First-principles data

Crystal & Symmetry & Functional & Remark & Result & lab value \\
\hline
HfRh4Zn2Al & P4/mmm & PET-MAD-S 1.6 (machine-learned potential) & - & G$_{Hill}$ 89.16 GPa; aggregate Young's modulus Y (VRH) 229.9 GPa; elastic modulus C$_{11}$ 296.9 GPa; elastic modulus C$_{12}$ 97.38 GPa; elastic modulus C$_{13}$ 142.4 GPa; elastic modulus C$_{33}$ 278.6 GPa & - \\
ordered Sn$_{0.5}$Ge$_{0.5}$S$_{0.25}$Te$_{0.75}$ & Pm, monoclinic & LDA & - & G$_{Hill}$ 17.10 GPa; aggregate Young's modulus Y (VRH) 43.68 GPa; max. Γ phonon freq. (computed cell) 251.2 cm⁻¹; VRH Poisson's ratio 0.278 & - \\
Sn$_6$SeTe$_5$ & C2/m, monoclinic & GGA-PBEsol & - & G$_{Hill}$ 28.97 GPa; aggregate Young's modulus Y (VRH) 72.36 GPa; VRH Poisson's ratio 0.249; longitudinal sound velocity v$_l$ (polycrystalline) 3.642 km s⁻¹; isotropic aggregate V$_S$ 2.106 km s⁻¹; elastic Debye temperature θ$_D$ 223.3 K & - \\
Y2SiGe3 & C2221 & PET-OMAD-S (machine-learned potential) & - & G$_{Hill}$ 23.64 GPa; aggregate Young's modulus Y (VRH) 64.41 GPa; max. Γ phonon freq. (computed cell) 345.2 cm⁻¹; excess enthalpy over a mechanical mixture of I41/amd YSi$_2$ and I41/amd YGe$_2$ 8.252 meV/atom; VRH Poisson's ratio 0.362; longitudinal sound velocity v$_l$ (polycrystalline) 4.378 km s⁻¹ & - \\
KLi2Cu3P2 & R-3m & GGA-PBEsol & - & G$_{Hill}$ 25.07 GPa; aggregate Young's modulus Y (VRH) 62.87 GPa; elastic modulus C$_{11}$ 76.55 GPa; elastic modulus C$_{12}$ 36.93 GPa; elastic modulus C$_{13}$ 28.67 GPa; elastic modulus C$_{33}$ 52.06 GPa & - \\
La4Sb3As & Pm-3m & GGA-PBEsol & - & G$_{Hill}$ 33.08 GPa; aggregate Young's modulus Y (VRH) 83.81 GPa; max. Γ phonon freq. (computed cell) 148.9 cm⁻¹; excess enthalpy over a mechanical mixture of Fm$\bar{3}$m LaSb and Fm$\bar{3}$m LaAs 33.10 meV/atom; VRH Poisson's ratio 0.267; longitudinal sound velocity v$_l$ (polycrystalline) 4.034 km s⁻¹ & - \\
Ru$_3$RhAu$_4$ & C222, orthorhombic & PET-OMat-S (machine-learned potential) & - & G$_{Hill}$ 63.00 GPa; aggregate Young's modulus Y (VRH) 170.8 GPa; max. Γ phonon freq. (computed cell) 199.3 cm⁻¹; excess enthalpy over a mechanical mixture of I41/amd RhAu and I41/amd RuAu 5.100 meV/atom; VRH Poisson's ratio 0.356; longitudinal sound velocity v$_l$ (polycrystalline) 4.219 km s⁻¹ & - \\
AgAuPbO2 & C2/c & MACE-MPA-0 (machine-learned potential) & - & G$_{Hill}$ 12.99 GPa; aggregate Young's modulus Y (VRH) 35.20 GPa; VRH Poisson's ratio 0.355; longitudinal sound velocity v$_l$ (polycrystalline) 2.438 km s⁻¹; isotropic aggregate V$_S$ 1.155 km s⁻¹; elastic Debye temperature θ$_D$ 146.2 K & - \\
KAlH$_2$ & Cmcm, orthorhombic & GGA-PBEsol & - & G$_{Hill}$ 11.63 GPa; aggregate Young's modulus Y (VRH) 29.16 GPa; VRH Poisson's ratio 0.254; longitudinal sound velocity v$_l$ (polycrystalline) 4.823 km s⁻¹; isotropic aggregate V$_S$ 2.771 km s⁻¹ & - \\
rock-salt YAs & - & GGA-PBEsol & - & G$_{Hill}$ 54.94 GPa; aggregate Young's modulus Y (VRH) 134.9 GPa; elastic modulus C$_{11}$ 199.9 GPa; elastic modulus C$_{12}$ 23.90 GPa; elastic modulus C$_{44}$ 39.69 GPa; max. Γ phonon freq. (computed cell) 202.2 cm⁻¹ & - \\
ScAlO$_3$ & R3c, rhombohedral & PET-OMAD-S (machine-learned potential) & - & G$_{Hill}$ 99.55 GPa; aggregate Young's modulus Y (VRH) 253.2 GPa; elastic modulus C$_{11}$ 371.5 GPa; elastic modulus C$_{12}$ 173.3 GPa; elastic modulus C$_{13}$ 100.5 GPa; elastic modulus C$_{33}$ 240.1 GPa & ScAlO3 (perovskite, Pnma): shear modulus 140 GPa (isotropic aggregate) \\
Ca$_2$ZnO$_3$ & Pnma, orthorhombic & MACE-MPA-0+D3(BJ) (machine-learned potential) & - & G$_{Hill}$ 59.22 GPa; aggregate Young's modulus Y (VRH) 150.7 GPa; VRH Poisson's ratio 0.273; longitudinal sound velocity v$_l$ (polycrystalline) 6.693 km s⁻¹; isotropic aggregate V$_S$ 3.743 km s⁻¹; elastic Debye temperature θ$_D$ 532.1 K & - \\
Ca$_2$Zr$_3$O$_8$ & C2/m, monoclinic & rigid-ion Morse (force field) & - & G$_{Hill}$ 43.27 GPa; aggregate Young's modulus Y (VRH) 115.5 GPa; VRH Poisson's ratio 0.334; longitudinal sound velocity v$_l$ (polycrystalline) 6.432 km s⁻¹; isotropic aggregate V$_S$ 3.209 km s⁻¹; elastic Debye temperature θ$_D$ 438.1 K & - \\
Ba$_3$Mg$_2$ZnCu$_6$ & C2/m, monoclinic & PET-OMAD-S (machine-learned potential) & - & G$_{Hill}$ 14.42 GPa; aggregate Young's modulus Y (VRH) 38.41 GPa; max. Γ phonon freq. (computed cell) 288.5 cm⁻¹; excess enthalpy over a mechanical mixture of R$\bar{3}$m BaMgCu$_2$ and R$\bar{3}$m BaZnCu$_2$ 4.075 meV/atom; VRH Poisson's ratio 0.332; longitudinal sound velocity v$_l$ (polycrystalline) 3.265 km s⁻¹ & - \\
BiAlSb2S6 & R3m & SevenNet-l3i5+D3(BJ) (machine-learned potential) & - & G$_{Hill}$ 9.13 GPa; aggregate Young's modulus Y (VRH) 25.53 GPa; elastic modulus C$_{11}$ 65.11 GPa; elastic modulus C$_{12}$ 58.77 GPa; elastic modulus C$_{13}$ 25.12 GPa; elastic modulus C$_{33}$ 48.20 GPa & - \\
NiLi$_7$ & Fm$\bar{3}$m, cubic & PET-OMat-S (machine-learned potential) & - & G$_{Hill}$ 7.86 GPa; aggregate Young's modulus Y (VRH) 21.46 GPa; elastic modulus C$_{11}$ 30.01 GPa; elastic modulus C$_{12}$ 24.79 GPa; elastic modulus C$_{44}$ 15.75 GPa; VRH Poisson's ratio 0.365 & - \\
CaTlO$_6$I & P312, trigonal & GGA-PBEsol & - & G$_{Hill}$ 37.01 GPa; aggregate Young's modulus Y (VRH) 97.35 GPa; elastic modulus C$_{11}$ 184.7 GPa; elastic modulus C$_{12}$ 108.0 GPa; elastic modulus C$_{13}$ 47.53 GPa & - \\
YCuS$_2$ & P3m1, trigonal & PET-OMAD-S (machine-learned potential) & - & G$_{Hill}$ 37.75 GPa; aggregate Young's modulus Y (VRH) 98.21 GPa; elastic modulus C$_{11}$ 144.0 GPa; elastic modulus C$_{12}$ 49.44 GPa; elastic modulus C$_{13}$ 51.16 GPa; elastic modulus C$_{33}$ 147.9 GPa & - \\
Mg2Pd & I4/mcm & SevenNet-l3i5 (machine-learned potential) & - & G$_{Hill}$ 13.41 GPa; aggregate Young's modulus Y (VRH) 37.43 GPa; elastic modulus C$_{11}$ 83.87 GPa; elastic modulus C$_{12}$ 65.64 GPa; elastic modulus C$_{13}$ 42.40 GPa; elastic modulus C$_{33}$ 74.67 GPa & - \\
AgHTe & P2$_1$/m, monoclinic & GGA-PBEsol & - & G$_{Hill}$ 16.64 GPa; aggregate Young's modulus Y (VRH) 41.66 GPa; VRH Poisson's ratio 0.252; longitudinal sound velocity v$_l$ (polycrystalline) 2.726 km s⁻¹; isotropic aggregate V$_S$ 1.570 km s⁻¹; elastic Debye temperature θ$_D$ 193.2 K & - \\
Ba4AuGa & P4/mmm & MACE-MPA-0 (machine-learned potential) & - & G$_{Hill}$ 9.97 GPa; aggregate Young's modulus Y (VRH) 24.80 GPa; elastic modulus C$_{11}$ 40.38 GPa; elastic modulus C$_{12}$ 4.03 GPa; elastic modulus C$_{13}$ 9.63 GPa; elastic modulus C$_{33}$ 21.46 GPa & - \\
BeTe & P42/mnm & LDA & - & G$_{Hill}$ 22.22 GPa; aggregate Young's modulus Y (VRH) 59.19 GPa; energy relative to zinc blende 78.98 meV/atom; VRH Poisson's ratio 0.332; longitudinal sound velocity v$_l$ (polycrystalline) 4.191 km s⁻¹ & - \\
Ga$_3$BP$_4$ & Pmm2, orthorhombic & GFN1-xTB (tight binding) & - & G$_{Hill}$ 44.09 GPa; aggregate Young's modulus Y (VRH) 111.9 GPa; VRH Poisson's ratio 0.269; empirically predicted hardness H$_V$ 6.657 GPa; longitudinal sound velocity v$_l$ (polycrystalline) 6.210 km s⁻¹; isotropic aggregate V$_S$ 3.490 km s⁻¹ & - \\
Zn$_6$SSe$_2$Te$_3$ & P3m1, trigonal & Stillinger-Weber (force field) & - & G$_{Hill}$ 33.63 GPa; aggregate Young's modulus Y (VRH) 88.90 GPa; elastic modulus C$_{11}$ 146.1 GPa; elastic modulus C$_{12}$ 71.23 GPa; elastic modulus C$_{13}$ 51.63 GPa; elastic modulus C$_{33}$ 117.3 GPa & - \\
PdAu$_2$In & I$\bar{4}$m2, tetragonal & PET-OMAD-S (machine-learned potential) & - & G$_{Hill}$ 27.97 GPa; aggregate Young's modulus Y (VRH) 78.89 GPa; ΔE relative to P4/mmm 4.11 meV/atom; VRH Poisson's ratio 0.410; longitudinal sound velocity v$_l$ (polycrystalline) 3.494 km s⁻¹; isotropic aggregate V$_S$ 1.363 km s⁻¹ & - \\
MgHg$_2$SSe$_2$ & Cmc2$_1$, orthorhombic & PET-MAD-S 1.6 (machine-learned potential) & - & G$_{Hill}$ 14.11 GPa; aggregate Young's modulus Y (VRH) 38.65 GPa; VRH Poisson's ratio 0.369; longitudinal sound velocity v$_l$ (polycrystalline) 3.306 km s⁻¹; isotropic aggregate V$_S$ 1.504 km s⁻¹; elastic Debye temperature θ$_D$ 167.6 K & - \\
CaZrO$_3$ & R3c, rhombohedral & rigid-ion Morse (force field) & - & G$_{Hill}$ 87.68 GPa; aggregate Young's modulus Y (VRH) 227.1 GPa; elastic modulus C$_{11}$ 314.5 GPa; elastic modulus C$_{12}$ 138.1 GPa; elastic modulus C$_{13}$ 137.2 GPa; elastic modulus C$_{33}$ 227.4 GPa & CaZrO3 (Pnma): Young's modulus 180 GPa (ceramic) \\
LaFeNiSi$_2$ & I$\bar{4}$m2, tetragonal & MACE-MPA-0 (machine-learned potential) & - & G$_{Hill}$ 69.92 GPa; aggregate Young's modulus Y (VRH) 172.0 GPa; elastic modulus C$_{11}$ 213.0 GPa; elastic modulus C$_{12}$ 43.71 GPa; elastic modulus C$_{13}$ 72.43 GPa; elastic modulus C$_{33}$ 156.3 GPa & - \\
Al2B2P3Sb & R3m & PET-MAD-S 1.6 (machine-learned potential) & - & G$_{Hill}$ 63.56 GPa; aggregate Young's modulus Y (VRH) 156.7 GPa; elastic modulus C$_{11}$ 188.2 GPa; elastic modulus C$_{12}$ 52.45 GPa; elastic modulus C$_{13}$ 41.13 GPa; elastic modulus C$_{33}$ 234.7 GPa & - \\
ordered Hf$_{0.75}$Zr$_{0.25}$VSn & Amm2, orthorhombic & SevenNet-0 (machine-learned potential) & doubtful: it relaxed to a cell whose proportions differ from the given one's by over 8% & G$_{Hill}$ 12.96 GPa; aggregate Young's modulus Y (VRH) 37.06 GPa; max. Γ phonon freq. (computed cell) 234.8 cm⁻¹; excess enthalpy over a mechanical mixture of I4/mmm HfVSn and I4/mmm ZrVSn -0.775 meV/atom; VRH Poisson's ratio 0.430; longitudinal sound velocity v$_l$ (polycrystalline) 3.441 km s⁻¹ & - \\
ZrCo$_3$Si$_2$ & P6/mmm, hexagonal & PET-OMat-S (machine-learned potential) & - & G$_{Hill}$ 117.8 GPa; aggregate Young's modulus Y (VRH) 293.7 GPa; elastic modulus C$_{11}$ 338.6 GPa; elastic modulus C$_{12}$ 97.68 GPa; elastic modulus C$_{13}$ 120.8 GPa; elastic modulus C$_{33}$ 396.1 GPa & - \\
NiPt$_3$Cu$_8$ & P$\bar{3}$m1, trigonal & EAM (force field) & - & G$_{Hill}$ 48.69 GPa; aggregate Young's modulus Y (VRH) 131.6 GPa; elastic modulus C$_{11}$ 244.1 GPa; elastic modulus C$_{12}$ 125.2 GPa; elastic modulus C$_{13}$ 91.15 GPa; elastic modulus C$_{33}$ 233.5 GPa & - \\